We ran rev-vdW-DF2 on m-zirconia and found that its energy of a Pnma structure above this one is 0.027 eV/atom and its energy of a Pbca structure above this one is 0.009 eV/atom.